Simulation summary

Compound, Functional, Remark, Result
diffusion of W along the (11-22)[1-100] symmetric tilt GB in hcp Ru, PBEsol, the same calculation in r2SCAN missed its lab check, energy penalty for substitutional occupancy by W relative to its most stable state there 0.00 eV; excess energy of the W_Ru–V_Ru defect complex over the most favorable W state there 2.43 eV
diffusion of tungsten along the Σ3 (111)[1-10] symmetrical tilt grain boundary in body-centered cubic molybdenum, RPBE, the same calculation in r2SCAN missed its lab check, "energy penalty for substitutional occupancy by W relative to its most stable state there 0.00 eV; excess energy of the W_Mo–V_Mo defect complex over the most favorable W state there 1.04 eV; relative energy of the W interstitial or interstitialcy, referenced to the most stable W state there 1.10 eV"